## Co(CO)$_4$* → Co(CO)$_3$* + CO* step on Si-terminated CoSi$_2$(111) already holding 2.7 N(CH$_3$)$_2$* per nm², surface cell area 1.12 nm²
rev-vdW-DF2 results
Co-C distance in the transition state (breaking bond): 2.20 Å
magnitude of the transition state's imaginary frequency (rigid slab): 43 cm-1
net Bader charge on the adsorbate in the transition state: -1.06 e
zero-point correction to the forward barrier: -0.02 eV